Relaxed structures from a DFT study of Ga on Si's site near the interface of Si3N4 on the polar faces of Al0.25Ga0.75N

They can include metastable forms and reference structures, such as a clean host or a free molecule. Learned potentials proposed many of the starting structures, and made any amorphous part.

A periodic cell (Al40Ga111H42N292Si99, charge +1), relaxed in HSE06:
584
Lattice="11.0371 11.4701 0 -11.9201 11.4701 0 -0.3003 -0.2072 23.7841" pbc="T T T"
H -4.26 10.326 0.018
H 7.259 10.292 0.016
N -1.744 12.668 0.475
N 9.728 12.654 0.493
N -0.417 18.095 0.534
N -2.37 4.356 0.723
N -0.134 6.659 0.731
N 4.274 11.038 0.746
N -2.758 15.876 0.67
N -7.186 11.08 0.757
N 6.51 13.422 0.816
N -4.951 13.452 0.792
N 3.356 14.148 0.843
N -8.123 14.203 0.799
N 0.292 14.979 0.831
N -5.852 16.499 0.763
N 5.591 16.474 0.811
N 1.656 20.368 0.842
N -1.379 21.145 0.825
N 0.704 3.484 0.86
N -6.28 8.035 0.924
N 5.212 8.027 0.914
N 2.069 8.876 0.858
N -0.972 9.671 0.866
N -10.306 11.889 0.926
N -3.635 18.836 0.913
N 3.047 5.811 0.987
N -3.242 7.359 0.968
N -4.041 10.414 1
N 7.442 10.401 1.001
N 1.162 11.863 0.957
N 2.629 17.265 0.972
Ga -3.199 13.97 1.242
Al -2.266 10.974 1.33
Al 9.224 10.954 1.322
Ga 8.26 13.925 1.276
Ga -1.797 19.323 1.333
Al 0.372 1.659 1.37
Ga 1.716 7.033 1.418
Al 0.788 10.176 1.441
Ga -5.405 11.748 1.43
Ga 6.063 11.716 1.427
Ga 2.891 12.331 1.437
Ga -8.58 12.372 1.409
Al -0.056 13.139 1.36
Ga 5.209 14.632 1.421
Ga -6.263 14.657 1.391
Ga -0.977 16.336 1.393
Ga -4.1 17.04 1.442
Ga 1.326 18.518 1.382
Al 0.375 21.662 1.413
Ga 2.529 4.086 1.46
Ga -0.597 4.81 1.462
Ga -3.698 5.546 1.478
Al 4.723 6.26 1.462
Ga -1.448 7.893 1.471
Ga 6.961 8.615 1.547
Ga -7.61 9.337 1.491
Ga 3.863 9.307 1.5
Ga 2.118 15.549 1.463
Al 4.284 17.731 1.479
Ga -4.549 8.633 1.56
N -2.283 10.938 3.245
N 9.202 10.925 3.238
N -3.149 13.986 3.247
N 0.335 1.738 3.285
N 0.827 10.065 3.344
N -0.104 13.22 3.273
N 8.32 13.965 3.277
N -6.282 14.789 3.347
N -0.972 16.312 3.304
N -1.837 19.305 3.291
N 0.401 21.545 3.321
N 2.545 4.045 3.407
N -0.552 4.823 3.358
N -3.684 5.535 3.398
N 4.8 6.32 3.376
N 1.692 7.103 3.397
N -1.432 7.849 3.388
N -7.605 9.324 3.417
N 3.867 9.307 3.421
N -5.415 11.676 3.372
N 6.057 11.655 3.374
N -8.447 12.425 3.362
N 3.029 12.406 3.382
N 5.194 14.775 3.375
N 2.114 15.514 3.409
N -4.113 17.013 3.361
N 4.358 17.794 3.393
N 1.271 18.58 3.375
N -4.565 8.614 3.466
N 6.925 8.601 3.452
Al 3.014 5.819 3.925
Ga -10.248 11.91 3.918
Ga 1.222 11.909 3.922
Ga -1.845 12.713 3.943
Ga -4.942 13.484 3.925
Ga 6.527 13.463 3.942
Ga -2.733 15.755 3.948
Al 2.576 17.292 3.928
Ga -1.391 21.112 3.929
Ga 0.78 3.501 3.983
Ga -2.316 4.267 3.985
Ga -0.073 6.595 4.023
Ga -3.204 7.333 4.021
Al -6.295 8.077 4.025
Al 5.193 8.069 4.016
Al 2.109 8.846 4.01
Ga -0.965 9.658 3.969
Ga -4.054 10.433 3.98
Ga 7.431 10.422 3.973
Ga -7.158 11.144 4.03
Ga 4.32 11.128 4.041
Ga 9.634 12.696 3.954
Ga -8.039 14.22 3.984
Ga 3.436 14.209 3.995
Ga 0.343 14.985 3.967
Al -5.851 16.521 3.97
Al 5.614 16.513 3.993
Ga -0.493 18.073 3.993
Ga -3.607 18.806 3.977
Al 1.677 20.323 3.996
N 2.984 5.837 5.85
N -1.395 1.219 5.904
N 0.761 3.535 5.933
N -2.248 4.291 5.926
N -3.173 7.353 5.946
N -6.305 8.125 5.902
N 5.179 8.124 5.893
N 2.148 8.848 5.906
N -0.962 9.653 5.908
N 7.41 10.449 5.923
N -4.073 10.451 5.928
N -10.235 11.925 5.89
N 1.237 11.927 5.892
N -1.838 12.697 5.892
N -4.944 13.427 5.895
N 6.529 13.419 5.911
N -8.037 14.216 5.925
N 3.437 14.213 5.934
N 0.319 15.012 5.919
N -2.68 15.77 5.896
N -5.824 16.51 5.854
N 5.645 16.504 5.875
N 2.542 17.307 5.853
N -0.486 18.026 5.941
N -3.597 18.827 5.911
N 1.709 20.319 5.897
N -1.396 21.117 5.88
N -0.052 6.551 5.965
N -7.123 11.126 5.981
N 4.354 11.122 5.989
Ga 2.558 4.045 6.522
Al -0.512 4.791 6.536
Ga -3.628 5.547 6.518
Ga 4.762 6.314 6.51
Al 1.707 7.087 6.493
Ga -1.389 7.87 6.544
Ga -4.526 8.643 6.52
Ga 6.964 8.639 6.504
Al -7.599 9.362 6.526
Al 3.882 9.359 6.525
Ga -10.658 10.141 6.547
Ga -2.287 10.921 6.55
Ga 9.199 10.908 6.545
Al -5.387 11.682 6.53
Al 6.093 11.676 6.536
Ga -3.171 13.97 6.508
Ga 8.304 13.957 6.524
Ga -6.262 14.727 6.526
Ga 5.21 14.72 6.542
Ga 2.113 15.517 6.524
Al -0.949 16.27 6.522
Ga -4.058 17.026 6.495
Ga 4.315 17.786 6.525
Al 1.268 18.561 6.49
Ga -1.818 19.34 6.532
Ga 0.374 1.727 6.562
Ga 0.818 10.146 6.553
Ga -8.478 12.429 6.56
Ga 2.997 12.429 6.564
Ga -0.071 13.207 6.553
N -0.492 4.783 8.43
N -3.659 5.548 8.45
N 1.722 7.093 8.379
N 6.943 8.626 8.447
N -7.559 9.326 8.416
N 3.921 9.328 8.413
N -5.388 11.685 8.434
N 6.092 11.686 8.44
N -3.167 13.975 8.448
N -0.934 16.262 8.417
N -4.098 17.025 8.431
N 1.28 18.563 8.38
N 0.416 1.694 8.53
N -2.726 2.498 8.462
N 2.611 4.004 8.481
N -6.657 6.313 8.484
N 4.825 6.314 8.468
N -1.384 7.908 8.482
N -4.54 8.624 8.46
N -10.634 10.187 8.519
N 0.839 10.192 8.519
N -2.277 10.919 8.496
N 9.209 10.912 8.496
N -8.498 12.466 8.519
N 2.976 12.471 8.523
N -0.032 13.174 8.52
N -6.289 14.755 8.482
N 5.184 14.752 8.499
N 2.164 15.477 8.484
N -1.819 19.38 8.473
Ga -2.286 4.306 9.036
Ga -0.044 6.601 9.017
Ga -3.175 7.353 9.025
Al -6.26 8.087 9.037
Al 5.223 8.087 9.022
Ga -2.726 15.782 9.024
Al -5.817 16.503 9.045
Ga -0.483 18.073 9.022
Ga -3.609 18.831 9.013
Ga -1.393 1.233 9.108
Ga 0.844 3.509 9.127
Al -5.377 5.031 9.063
Ga 3.023 5.814 9.078
Ga -9.326 8.853 9.109
Ga 2.15 8.858 9.094
Ga -4.057 10.406 9.085
Ga 7.425 10.408 9.083
Ga -7.17 11.13 9.062
Ga 4.307 11.136 9.058
Ga -1.838 12.71 9.102
Ga -4.94 13.469 9.082
Ga 6.537 13.47 9.096
Al -8.018 14.221 9.087
Al 3.45 14.228 9.104
Ga 0.396 14.987 9.126
Ga 2.575 17.284 9.092
Ga -0.929 9.694 9.179
Al -10.2 11.918 9.163
Al 1.269 11.929 9.155
Ga -1.361 21.162 9.187
N -0.013 6.646 10.939
N -3.135 7.37 10.935
N -6.256 8.083 10.926
N 5.219 8.086 10.911
N -2.725 15.788 10.948
N -5.792 16.474 10.942
N -0.456 18.116 10.947
N -3.575 18.857 10.923
N -1.402 1.3 11.05
N -2.275 4.314 10.959
N -5.343 5.002 10.958
N 2.976 5.847 11.024
N -4.039 10.404 11.046
N 7.438 10.417 11.048
N -7.203 11.042 11.002
N 4.271 11.056 10.998
N -1.851 12.771 11.043
N -7.997 14.223 10.981
N 3.462 14.238 11.003
N 2.528 17.314 11.038
N 0.838 3.494 11.127
N -9.29 8.802 11.076
N 2.183 8.816 11.058
N -10.217 11.918 11.087
N 1.241 11.933 11.07
N -4.873 13.45 11.052
N 6.606 13.46 11.068
N 0.378 14.973 11.124
N -0.925 9.757 11.192
N -1.353 21.226 11.207
Ga -0.497 4.865 11.509
Ga -0.952 16.341 11.519
Al 0.366 1.702 11.636
Al -2.679 2.584 11.586
Ga -3.608 5.611 11.604
Ga -6.692 6.272 11.562
Ga 4.788 6.276 11.556
Al 1.678 7.08 11.642
Ga -1.38 7.903 11.585
Ga -4.485 8.592 11.575
Ga 6.989 8.604 11.558
Al -7.542 9.261 11.604
Al 3.933 9.275 11.567
Ga -5.442 11.634 11.576
Ga 6.03 11.648 11.579
Al -0.089 13.185 11.635
Al -3.129 14.053 11.57
Ga -6.239 14.696 11.613
Ga 5.228 14.702 11.625
Ga -4.057 17.094 11.572
Ga -1.817 19.374 11.598
Ga 2.637 4.053 11.741
Ga -2.342 11.032 11.741
Ga 9.145 11.031 11.746
Ga -8.428 12.433 11.695
Ga 3.028 12.439 11.699
Al 1.231 18.541 11.675
Ga 0.934 10.132 11.818
Ga 2.163 15.532 11.777
Ga -10.522 10.114 11.859
H 0.253 1.47 13.21
H -0.216 12.98 13.213
H -8.159 12.603 13.279
H 3.231 12.581 13.276
N -2.491 2.96 13.394
N -0.647 5.216 13.431
N -5.784 11.49 13.409
N 5.681 11.532 13.416
N -2.972 14.425 13.38
N -1.128 16.681 13.444
N -3.369 5.757 13.529
N -6.451 6.103 13.459
N 5.029 6.126 13.464
N 1.408 7.191 13.512
N -1.477 7.83 13.482
N -4.47 8.269 13.47
N 6.983 8.297 13.455
N 4.061 8.727 13.527
N -3.847 17.247 13.488
N -1.929 19.291 13.492
N 3.063 4.239 13.598
N -7.395 8.679 13.557
N 0.954 18.623 13.552
N -6.282 14.613 13.723
N 5.139 14.626 13.741
N 2.504 15.771 13.653
H 0.032 4.556 13.842
N -9.863 9.821 13.801
N 1.53 9.884 13.762
N -2.876 11.486 13.79
N 8.62 11.489 13.793
H -7.201 9.613 13.95
H 4.282 9.664 13.902
H -5.3 14.839 13.914
H 6.106 14.904 13.941
Si -2.767 16.048 13.921
H -0.467 16.013 13.868
Si -2.27 4.572 13.953
Si -3.055 7.401 14.02
Si -5.965 7.607 14.05
Si 5.492 7.641 14.03
Si -3.523 18.885 13.998
Si -0.197 6.859 14.064
Si -0.657 18.315 14.111
H 0.519 2.638 14.19
Si 2.368 8.419 14.242
Si -7.286 16.119 14.206
Si 4.101 16.134 14.221
H 9.352 10.983 14.341
H 0.002 14.136 14.306
Si 1.968 19.802 14.31
H -2.142 10.995 14.35
Si -6.267 12.817 14.433
Si 5.219 12.865 14.449
Si -4.49 11.187 14.475
Si 6.996 11.224 14.455
Si -3.064 13.201 14.557
Si 8.46 13.209 14.572
N 0.637 3.379 14.893
Si 2.258 3.871 15.025
Si 0.829 10.663 15.041
N 0.099 14.889 14.996
Si -10.533 10.582 15.101
N 6.871 12.879 15.143
Si 1.717 15.408 15.115
N -4.632 12.852 15.151
N -10.329 12.254 15.37
N 1.038 12.325 15.35
N -0.861 10.666 15.541
N -1.199 22.104 15.512
N -2.13 4.322 15.619
N -2.722 15.805 15.589
N -1.285 1.833 15.737
N -2.958 7.825 15.745
N -7.193 11.925 15.741
N 4.242 12.013 15.742
N -8.486 14.198 15.682
N 2.905 14.248 15.699
N -3.462 19.324 15.707
N -0.339 6.784 15.818
N -5.75 7.646 15.761
N 5.683 7.678 15.765
N -4.84 10.17 15.777
N 6.631 10.217 15.759
N -1.831 13.328 15.784
N 2.792 8.195 15.941
N -0.84 18.26 15.864
Si -0.727 3.435 15.987
N 2.092 5.315 16.046
N -8.627 8.034 16.001
Si -1.31 14.95 16.018
N -7.128 16.3 15.977
N 4.24 16.33 15.952
Si -0.036 0.781 16.119
Si -8.813 12.618 16.099
Si 2.561 12.688 16.105
Si -0.562 12.294 16.159
H -2.885 16.596 16.194
H -2.354 5.044 16.285
Si -4.399 8.577 16.286
Si 7.052 8.629 16.272
N 1.486 16.745 16.251
Si 4.337 8.039 16.664
N -10.164 9.984 16.734
N 1.247 10.118 16.658
Si 5.343 10.97 16.727
Si -2.121 19.056 16.745
Si 0.642 5.737 16.817
Si -1.615 7.52 16.769
Si -7.068 7.92 16.751
Si -6.159 10.851 16.763
Si -7.355 14.795 16.845
Si 4.067 14.84 16.843
H -5.486 13.522 16.914
Si 3.481 5.368 16.996
H 6 13.626 16.957
Si 0.034 17.23 17.007
Si -0.386 10.192 17.146
Si 2.977 16.889 17.059
Si -0.772 21.649 17.135
N -0.047 4.185 17.347
Si 2.574 9.414 17.273
N 4.297 9.683 17.276
Si -8.933 9.145 17.448
N -7.197 9.574 17.377
N -0.865 15.682 17.473
N -6.205 13.814 17.584
N 5.231 13.872 17.584
H -4.499 6.117 17.702
H -5.121 17.539 17.717
N -0.082 0.294 17.84
N -9.156 12.732 17.762
N 2.132 12.84 17.76
N -1.616 20.387 17.78
N -1.078 8.84 17.859
N -0.608 11.762 17.876
N -2.528 17.904 17.94
N 3.461 4 18.03
N -1.938 6.388 18.01
N 3.808 6.808 17.953
N -4.362 8.783 17.991
N 7.14 8.844 17.979
N -5.003 11.586 18.035
N 6.43 11.659 18.011
N 3.609 18.183 17.965
H -9.789 12.031 18.124
N 3.018 15.492 18.057
H 1.573 12.106 18.165
N 0.826 6.658 18.282
H -3.085 13.57 18.41
N 0.149 18.226 18.438
Si -3.432 5.872 18.703
Si -4.056 10.34 18.735
Si 7.417 10.445 18.698
Si -9.271 14.134 18.726
Si -3.985 17.455 18.657
Si 2.189 14.216 18.779
N -1.519 2.333 18.89
Si -0.29 3.537 18.94
Si 2.278 7.266 18.921
Si -1.846 15.343 18.921
H -2.439 2.785 18.972
N 2.221 8.984 18.952
Si -5.956 12.726 18.995
Si 5.477 12.801 19.001
N -2.268 13.649 19.012
Si -0.677 6.326 19.145
Si -1.068 0.726 19.238
N -9.342 8.834 19.187
N -3.567 15.886 19.201
Si -1.361 17.994 19.225
N -3.247 4.369 19.321
N 9.017 10.724 19.321
Si -1.542 12.123 19.317
N -2.427 10.578 19.397
N 1.119 2.714 19.51
Si -4.929 8.13 19.539
Si 6.624 8.211 19.533
Si -1.788 20.791 19.477
Si -1.242 9.237 19.551
Si 3.818 17.754 19.687
Si 4.468 6.375 19.84
N 4.544 11.44 19.776
N -6.916 11.457 19.811
N 0.804 14.493 19.812
Si 1.149 18.736 19.786
N -0.324 4.915 19.944
N -1 16.459 19.934
N -3.797 6.977 20.037
N 5.014 8.008 20.04
N 3.288 13.796 19.998
N -6.463 16.407 20.014
N -6.527 7.918 20.121
N 6.698 9.838 20.145
N -8.253 13.851 20.057
N 4.899 16.405 20.099
N 2.098 17.334 20.125
N -4.401 18.355 20.092
N -4.815 9.76 20.165
N -5.583 13.972 20.206
N -2.019 19.267 20.162
Si -4.468 4.062 20.34
N 2.787 6.291 20.256
Si 1.816 10.045 20.329
N 1.707 11.77 20.319
N 5.855 13.956 20.267
Si -4.8 15.499 20.304
N -1.172 7.547 20.422
Si -9.728 10.049 20.431
N -9.758 11.76 20.398
N -0.441 21.354 20.434
N 0.088 9.814 20.476
Si 0.67 16.129 20.47
Si 4.849 9.813 20.609
Si -8.146 12.242 20.648
Si 3.328 12.228 20.627
Si -7.066 14.87 20.585
Si 4.37 14.857 20.642
Si -6.657 9.744 20.654
Ga 1.318 5.284 20.846
Si 1.106 1.57 20.863
Si 0.695 13.05 20.895
N -0.493 0.902 21.036
H -0.255 10.645 20.981
N -0.91 12.354 21.014
H -0.801 22.166 20.954
Si -3.209 18.861 21.322
Si -2.787 7.319 21.367
N 3.185 9.843 21.445
N 0.246 18.833 21.405
H -0.297 19.694 21.358
N -0.123 7.393 21.455
N -8.288 9.878 21.514
H 0.268 8.323 21.586
Si -4.172 10.097 21.754
Si 7.289 10.128 21.764
N -3.53 11.751 21.999
N 7.932 11.771 22.023
N -4.574 15.779 22.031
N -4.259 4.252 22.105
N -3.16 8.77 22.122
N 8.204 8.761 22.161
N 5.549 10.171 22.226
N -7.425 15.166 22.243
N 0.322 16.288 22.184
N -2.38 17.501 22.209
N 1.649 2.458 22.273
N -2.154 5.952 22.326
N -5.906 10.166 22.252
H -4.339 12.283 22.333
H 7.124 12.314 22.342
N -7.856 12.437 22.329
N 3.595 12.382 22.315
N 3.982 15.105 22.301
Si -1.66 1.245 22.392
N -1.411 3.032 22.4
H 5.5 6.146 22.387
Si -2.1 12.715 22.389
N 1.203 13.74 22.391
N -1.816 14.492 22.368
N 0.65 5.029 22.547
H -6.093 6.121 22.457
Si -0.611 17.705 22.498
Si -2.656 4.305 22.732
Si -2.961 15.872 22.686
Si -0.517 6.234 22.775
Si -7.405 10.846 22.793
Si 4.051 10.808 22.78
Si -6.149 16.218 22.802
Si 5.236 16.194 22.844
Si 0.315 3.411 22.913
Si 2.942 13.848 22.907
Si -8.522 13.922 22.856
Si -0.083 14.806 22.892
H 1.864 8.683 23.627
H -1.349 9.396 23.631
H 1.427 20.141 23.607
H -1.73 20.924 23.588
H -3.548 7.263 23.74
H -6.551 7.861 23.688
H 4.945 7.87 23.68
H -3.987 18.789 23.689
